| formula | symmetry | system | functional | remark | result |
|---|---|---|---|---|---|
| LaAlO3 | - | F migration by the interstitial mechanism, rhombohedral, charge -1 | r2SCAN | this method missed its lab check | migration barrier (in all three dimensions) 0.78 eV |
| SrTiO3 | I4/mcm | Zr migration by the interstitial mechanism, tetragonal, charge +4 | HSE06 | - | migration barrier (in all three dimensions) 2.93 eV |
| polar orthorhombic hafnium oxide | - | zirconium diffusing interstitially, 2+ charge state, unpaired electrons: 2 | r2SCAN | The search reached its limit of time before it had tried every likely hop, so a lower path is likelier than usual; r2SCAN's barrier changed by +0.51 eV from the smaller supercell to the larger, so it may not be converged in the cell's size; If the spin changes on the way, to 0 unpaired electrons, the barrier in r2SCAN could be as low as 2.00 eV; If the spin changes on the way, to 0 unpaired electrons, the barrier in HSE06 could be as low as 2.05 eV | migration barrier (within the (0 1 0) plane) 2.70 eV |
| InGaAs2 | - | Cl migration by the interstitial mechanism, ordered zinc-blende, charge -1 | RPA+ on HSE06's orbitals | The lowest form's or the saddle's largest moves, in the smaller cell and then in HSE06, add up to over 0.8 Å, so HSE06's value is less sure; The program warned of gap_may_close; not checked against measurements | migration barrier (within the (0 0 1) plane) 0.52 eV |
| TiO2 | I41/amd | N migration by the vacancy mechanism, anatase, on O's site, paired with a vacancy of O, charge +1 | HSE06 | The lowest form's or the saddle's largest moves, in the smaller cell and then in HSE06, add up to over 0.8 Å, so HSE06's value is less sure | migration barrier (along [0 1 0]) 1.80 eV; top of the highest hop in which the guest moves 0.50 eV |
| SiC | F-43m | O migration by the vacancy mechanism, 3C, on C's site, paired with a vacancy of C, charge +2 | r2SCAN | - | migration barrier (in all three dimensions) 5.03 eV; top of the highest hop in which the guest moves 2.39 eV |
| fcc platinum | - | diffusion of platinum-site manganese via platinum vacancies | r2SCAN | In r2SCAN the guest polarises the host, so that the supercell has 16 Bohr magnetons at the lowest form, and 8 at the saddle | migration barrier (in all three dimensions) 1.24 eV; top of the highest hop in which the guest moves 0.96 eV; activation energy of diffusion 1.85 eV; vacancy formation energy 0.58 eV; solute-vacancy binding energy (positive if they attract) -0.02 eV |
| SrLu2O4 | Cmcm | Sr migration by the vacancy mechanism, charge: 2, path: the easiest | r2SCAN on a learned potential's paths | - | migration barrier 1.22 eV |
| β-silicon nitride | - | iron diffusing interstitially, 1+ charge state, unpaired electrons: 3 | HSE06 | this method missed its lab check | migration barrier (along [0 0 1]) 0.55 eV |
| tetragonal magnesium fluoride | - | fluorine diffusing interstitially, ion charge: -1, path: the easiest | HSE06 on a learned potential's paths | - | migration barrier 0.00 eV |
| bixbyite indium oxide | - | gold diffusing interstitially, 3+ charge state | RPA+ on HSE06's orbitals | this method missed its lab check | migration barrier (in all three dimensions) 1.56 eV |
| rutile tin dioxide | - | manganese diffusing interstitially, 3+ charge state, unpaired electrons: 4 | HSE06 | - | migration barrier (along [0 0 1]) 0.64 eV |
| BN | - | Al migration by the interstitial mechanism, hexagonal, charge +1 | CCSD(T) embedded in RPA+ | this method missed its lab check | migration barrier (within the (0 0 1) plane) 0.14 eV |
| corundum alumina | - | ruthenium diffusing interstitially, 2+ charge state | r2SCAN | At the highest saddle the closed shell isn't the lowest electronic state; this method missed its lab check | migration barrier (along [0 0 1]) 4.76 eV |
| WS2 | P63/mmc | Al migration by the interstitial mechanism, bulk 2H, charge +1 | r2SCAN | r2SCAN's barrier changed by -0.12 eV from the smaller supercell to the larger, so it may not be converged in the cell's size | migration barrier (within the (0 0 1) plane) 1.41 eV |
| zincblende zinc telluride | - | tantalum diffusing interstitially, 1+ charge state, unpaired electrons: 2 | RPA+ on HSE06's orbitals | The search reached its limit of time before it had tried every likely hop, so a lower path is likelier than usual; this method missed its lab check | migration barrier (in all three dimensions) 1.28 eV |
| BAs | F-43m | Zr migration by the interstitial mechanism, zinc-blende, charge 0 | HSE06 | - | migration barrier (in all three dimensions) 2.33 eV |
| diamond-cubic carbon | - | manganese diffusing interstitially, 1+ charge state | CCSD(T) embedded in RPA+ | - | migration barrier (in all three dimensions) 2.25 eV |
| fluorite-type calcium fluoride | - | chlorine diffusing interstitially, 1+ charge state | r2SCAN | - | migration barrier (in all three dimensions) 1.01 eV |
| wurtzite zinc oxide | - | diffusion of zinc-site sodium via zinc vacancies, 3- charge state | r2SCAN | The guest and the vacancy have formal charges of one sign, so they may repel, and be kept together only by the definition | migration barrier (within the (0 0 1) plane) 1.18 eV; top of the highest hop in which the guest moves 0.55 eV; upper bound on the migration barrier (in all three dimensions) 1.22 eV |
| barium dititanate | C2 | Va<sub>Ba</sub> migration, ion charge: 2, path: the easiest | HSE06 on a learned potential's paths | - | migration barrier 2.61 eV |
| zincblende gallium phosphide | - | antimony diffusing interstitially, 1- charge state | RPA+ on HSE06's orbitals | - | migration barrier (in all three dimensions) 1.72 eV |
| ZnSe | F-43m | Mg migration by the vacancy mechanism, zinc-blende, on Zn's site, paired with a vacancy of Zn, charge -2 | r2SCAN | - | migration barrier (in all three dimensions) 1.34 eV; top of the highest hop in which the guest moves 0.72 eV |
| zircon-type hafnium silicate | - | silver diffusing interstitially, 1+ charge state | CCSD(T) embedded in RPA+ | this method missed its lab check | migration barrier (along [0 0 1]) 0.04 eV |
| ordered ferroelectric Hf<sub>0.5</sub>Zr<sub>0.5</sub>O<sub>2</sub> | - | cobalt diffusing interstitially, neutral charge state, unpaired electrons: 1 | r2SCAN | this method missed its lab check | migration barrier (along [1 0 0]) 1.64 eV |
| bixbyite yttrium oxide | - | silver diffusing interstitially, 1+ charge state | CCSD(T) embedded in RPA+ | this method missed its lab check | migration barrier (in all three dimensions) 0.53 eV |
| tetragonal tin monoxide | - | chlorine diffusing interstitially, 1+ charge state | CCSD(T) embedded in RPA+ | this method missed its lab check | migration barrier (within the (0 0 1) plane) 1.23 eV |
| Ca2MnO4 | I41/acd | Ca migration by the vacancy mechanism, charge: 2, path: the easiest | HSE06 on a learned potential's paths | - | migration barrier 1.60 eV |
| hexagonal lanthanum oxide | - | diffusion of lanthanum-site boron via lanthanum vacancies, 3- charge state | r2SCAN | - | migration barrier (within the (0 0 1) plane) 1.46 eV; top of the highest hop in which the guest moves 1.37 eV; upper bound on the migration barrier (in all three dimensions) 2.62 eV |
| orthorhombic Cu<sub>3</sub>AsS<sub>4</sub> | - | Va<sub>Cu</sub> migration, ion charge: 1, path: the easiest | r2SCAN on a learned potential's paths | - | migration barrier 0.81 eV |
| zincblende indium phosphide | - | diffusion of phosphorus-site sulfur via phosphorus vacancies, 2+ charge state | RPA+ on HSE06's orbitals | The guest and the vacancy have formal charges of one sign, so they may repel, and be kept together only by the definition; The program warned of gap_may_close; this method missed its lab check | migration barrier (in all three dimensions) 2.33 eV |
| rutile germanium dioxide | - | potassium diffusing interstitially, 1+ charge state | HSE06 | - | migration barrier (along [0 0 1]) 0.21 eV |